zirconium carbide ZrC [Fm-3m, no. 225], Zr-site Bi by r²SCAN (remark: not checked against measurements) → solution energy of Bi relative to bulk Bi and bulk Zr 7.99 eV
aluminum nitride AlN, interstitial N complexed with Al-site B, charge +1, spin 1, about Cs symmetry, nucleus: N with 1 N at 1.27 Å and 2 Al at 1.89 Å, part of the defect, 1.27 Å from the atom with the most spin by HSE (remark: the ground state is unsure) → p-orbital spin population in the atom's PAW sphere 0.502 electrons
amorphous In-Zn oxide (In:Zn = 5:1), O atom (bonded to 4 In; 3.18 Å from the defect) at an O vacancy holding one H (charge +1; as H on metal; the missing O was bonded to 1 In and 2 Zn; nearest metals Zn at 1.8 Å, Zn at 1.9 Å, In at 2.0 Å, In at 3.2 Å and In at 3.7 Å) by HSE06 on r²SCAN geometries (remark: such values missed their lab check; a learned potential made the glass) → ¹⁷O quadrupole coupling constant (C_Q) -2.22 MHz
reaction Ru(Me-amd)2(CO)2* → Ru(Me-amd)2(CO)* + CO* on Ru(0001) precovered with 13.2 Al per nm², 1.59 nm² cell, Me-amd: N,N'-dimethylacetamidinate by harmonic transition-state theory on r²SCAN+rVV10//rev-vdW-DF2 (remark: the same calculation in rev-vdW-DF2 missed its lab check on clean surfaces' barriers; the surface itself rearranges; the search may have missed a lower arrangement of the layer; may be too fast, as any rise to the separated fragments isn't counted) → log10 of the forward rate constant in s⁻¹ at 200 °C -3.0, log10 of the forward rate constant in s⁻¹ at 300 °C -0.9, log10 of the forward rate constant in s⁻¹ at 400 °C 0.6, reactive sticking coefficient at 300 °C (log10) -3.0
fcc Cu Σ3(111)[1-10] symmetrical tilt grain boundary with Be solute, solute concentration at the boundary of 1 atom/0.66 nm² by r²SCAN (remark: not checked against measurements) → free-surface segregation energy, ΔE<sub>seg</sub>^FS, relative to substitutional solute in bulk Cu, with the solute where cleavage leaves it (negative = segregation favored) 0.10 eV
a single Al adatom on bare TiC(100) by rev-vdW-DF2 (remark: the same calculation in r2SCAN+rVV10 missed its lab check on barriers) → minimum activation energy for surface diffusion by hopping 0.445 eV
near-interfacial C_i defect in the SiO<sub>2</sub>-on-4H-SiC(11-20) structure, 6.3 Å into 4H-SiC from interface 2, bonded to 1 C + 2 Si at charge +2 and to 1 C + 3 Si at charge -2 by HSE (remark: one site in one model; this method missed its lab check) → isotropic C-13 hyperfine coupling of the atom with the most spin at charge state -1 32.1 MHz
initially clean Si(111)-(2×2) adatom–rest-atom surface after adsorption of 7.8 F atoms per nm², reaction HF(g) → F(surface) + 1/2 H2(g), 1.53 nm² supercell by rev-vdW-DF2//r²SCAN+rVV10 (remark: r2SCAN+rVV10 missed its lab check on metals; a rebuilt layer, which a real surface needn't reach) → average reaction energy from zero to this coverage -1.76 eV
aqueous oxidation of the Si-H bond of Si-H on the dimer of a nine-atom cage cut from Si(100) and capped with H (a cluster model of silicon) by peracetic acid with HF, microsolvated by 3 additional waters, 1 M etchant with its components preassociated, oxidation in a single step by ωB97M-V/C-PCM//B3LYP-D4 (remark: this method missed its lab check) → largest free energy barrier at 25 °C measured from the reactants or any preceding minimum 141.1 kJ/mol, log10 of the Eyring rate constant per bond (s⁻¹) at 25 °C and 1 M preassociated etchant -11.9
Sn substituting for Si near the interface between Si<sub>4</sub>O<sub>5</sub>N<sub>2</sub> and Si(001), z = 1.2 Å into a-Si<sub>4</sub>O<sub>5</sub>N<sub>2</sub> (z = 0 at interface 2), bonding neighbors: 1 N, 3 O by HSE (remark: one site in one model; one charge is only metastable; includes a wider rearrangement of the stack; this method missed its lab check; includes rebonding) → vertical CTL (-1 → 0) referenced to the Si VBM 0.04 eV, reorganisation energy released in charge state 0 after vertical charge transition from -1 3.02 eV, mass-weighted structural difference between the equilibrium geometries in charge states 0 and -1 13.6 amu^½ Å
yttrium-substituted HfO<sub>2</sub> in the ferroelectric o-phase (Pca21) with a cation doping level of 6.25%, a compensating vacancy concentration of 1.56% of O sites and sequential dopant filling of adjacent (001) cation layers, polar–spacer layer exchange pathway, uniform ferroelectric switching in a Hf<sub>30</sub>Y<sub>2</sub>O<sub>63</sub> supercell at zero stress by r²SCAN (remark: not checked against measurements) → ΔE between final and initial polarization states, E<sub>final</sub> − E<sub>initial</sub>, with dopants kept on their original sites 10.4 meV per formula unit, half of the polarisation reversal 2P_s along the c-axis 47.8 μC/cm2
H diffusion along the Σ5 (210)[001] symmetric tilt grain boundary in bcc Mo by GGA-PBEsol (remark: the same calculation in r2SCAN missed its lab check) → E<sub>a</sub> along [001], with any defect formation energy included 0.35 eV, E<sub>a</sub> along [1-20], with any defect formation energy included 0.81 eV, change in diffusion activation energy from bulk to boundary (direction of lowest activation energy) 0.18 eV, effective boundary activation energy with segregation, Q<sub>gb</sub> + E<sub>seg</sub>, minus the bulk activation energy (lowest-Q direction) -0.75 eV
an extra Ti atom in organosilicate glass (SiCOH) with CH2 as a quarter of its bridges, mean over cells' lowest sites by PBEsol on r²SCAN geometries (remark: not checked against measurements; the glass is a bond-switching model) → (2+/+) thermodynamic transition level above the valence band edge 1.27 eV, (+/0) thermodynamic transition level above the valence band edge 3.25 eV
hydroxylated (0001) slab of wurtzite ZnO (bridging OH: 5.6 nm⁻²), F atom (bonded to Zn of the surface; accepting 2 H bonds from O) of reacted NF3 (split into NO (with O from the slab, on O) and 3 × F (on Zn)), adsorbed at an areal density of 0.92/nm² by r²SCAN ΔSCF on r²SCAN+rVV10 geometries (remark: its lab check passed, but had no case like this; the slab has an unscreened polarization field; the slab's own field lowers the top's lines by roughly 0.2 eV against the substrate's; other products may be lower) → BE(F 1s) relative to E<sub>vac</sub> of the surface prior to adsorption (single-line experimental calibration) 687.65 eV
a Ge dangling bond (backed by two Si and one Ge) near the interface of SiO2 on relaxed Si0.5Ge0.5(001), 0.5 Å into the Si0.5Ge0.5 from interface 2, total charge +1, reaction: Ge-H + H in a bond of the channel → bare Ge + H2 by r²SCAN (remark: one path at one site in one model; the reactants have a lower arrangement; the same calculation in HSE06 missed its lab check) → energy of the initial configuration referenced to the lone neutral dangling bond, a free H<sub>2</sub> molecule and a hole at the Si<sub>0.5</sub>Ge<sub>0.5</sub> VBM -0.07 eV
non-crystalline HfSiO<sub>4</sub>, reaction Hf-O + CH3OH → Hf-OCH3 + H-O of one molecule with one Hf-O bond, one site picked for a low-lying product, d(Hf–O) = 1.87 Å, ∠Hf–O–Hf = 149°, attacked Hf bound to 6 O, leaving O to 2 Hf by PBE0-D3(BJ) on r²SCAN+rVV10 geometries (remark: the same calculation in r2SCAN+rVV10 missed its lab check on reaction energies; a learned potential made the glass; other bonds change too; the search is unsure in glasses with a metal; the attacked bond doesn't fully break) → energy of the product minus that of the free molecule plus the empty glass -1.35 eV
amorphous In-Ga oxide (In:Ga = 1:2), O atom (bonded to 3 Ga; to 1 In and 2 Ga without the defect; 3.47 Å from the defect) at interstitial H (charge +1; as a hydroxyl; nearest metals Ga at 2.3 Å, Ga at 2.7 Å, In at 2.7 Å, Ga at 2.8 Å and Ga at 2.9 Å) by HSE06 on r²SCAN geometries (remark: such values missed their lab check; a learned potential made the glass; includes a lasting rearrangement of the glass) → ¹⁷O quadrupole coupling constant (C_Q) 4.77 MHz
gallium nitride GaN, interstitial F atom complexed with Ga-site Li, net charge -2, electron spin 1/2, roughly Cs local symmetry by PBEsol on HSE06 geometries → total spin-up minus spin-down population of the F atoms 0.11 electrons, total spin-up minus spin-down population of the Ga atoms 0.00 electrons, total spin-up minus spin-down population of the Li atoms 0.00 electrons, total spin-up minus spin-down population of the N atoms 0.89 electrons
COOH adsorbed on the Ir(111) surface precovered with 2.9 × 10^14 CH<sub>2</sub>CHCH<sub>2</sub>/cm², supercell area of 1.03 nm² by rev-vdW-DF2 → net Bader charge of the adsorbate -0.37 e, ΔΦ<sub>ads</sub> 0.25 eV, maximum harmonic vibrational wavenumber of the adsorbate 3509 cm⁻¹
bare W(110), ordered monolayer of the alcohol C10H5F17O (R-OH → RO* + ½ H2, R = 1H,1H,2H,2H-perfluorodecyl) by rev-vdW-DF2 (remark: not checked against measurements; a small difference, which magnifies errors) → ΔE per added molecule (2.36 → 2.83 molecules/nm², ΔE < 0 favorable) -2.3 eV, ΔE per added molecule (2.83 → 3.54 molecules/nm², ΔE < 0 favorable) -1.8 eV
magnesium zinc selenide MgZnSe<sub>2</sub> [P-4m2, no. 115], Se-site Bi, alloy with ordered site occupancies by HSE (remark: spin-orbit coupling matters here, and is left out; the host's gap may be too narrow; not checked against measurements) → (3+/+) thermodynamic transition level above the valence band edge 0.43 eV, (3+/+) thermodynamic transition level below the conduction band edge 2.51 eV, (+/0) thermodynamic transition level above the valence band edge 1.08 eV, (+/0) thermodynamic transition level below the conduction band edge 1.87 eV, (0/-) thermodynamic transition level above the valence band edge 1.79 eV, (0/-) thermodynamic transition level below the conduction band edge 1.16 eV
uncharged aqueous species [Ce(C<sub>2</sub>H<sub>3</sub>O<sub>2</sub>)<sub>2</sub>(OH)(H<sub>2</sub>O)<sub>3</sub>], distorted dodecahedral, doublet, ligand bound by 4 carboxyl O; ligand, in any protonation state: acetate by B3LYP-D4/C-PCM with no outer waters → max. harmonic vib. freq. 3841 cm⁻¹
a free-standing (101) film of 8 cation layers cut from polar orthorhombic (Pca21) HfO2, polar axis c, 1×2 cell, with 3 × (F⁻ added on the positive face and O replaced by F on the negative face) per 73 Å² cell by PBEsol on r²SCAN+rVV10 geometries (remark: not checked against measurements; includes the effect of the field from its faces' net charge; the bare film is only metastable) → energy change ΔE on adding charges to the faces of the bare film by uptake of HF and loss of H<sub>2</sub>O (per pair, negative when favoured) -3.354 eV
low-cristobalite SiO<sub>2</sub>(101) (single-silanol coverage: 4.9 nm⁻²), band of the C-H stretch of CH bonded to two C and Hf (5 modes per cell) at the reacting site before the step O-Hf(C5H5)(NMe2)(OH)* + H2O → O-Hf(C5H5)(OH)2* + HNMe2 (earlier: HfCp(NMe2)3 binds at O-H and loses NMe2 as HNMe2, then H2O replaces the grafted group's NMe2 with OH, releasing HNMe2), 1.6 nm² surface cell by r²SCAN+rVV10 → ⟨d⟩ of the stretching bonds 1.082 angstrom, longitudinal Cartesian force constant between the bonded atoms 33.6 eV/Å²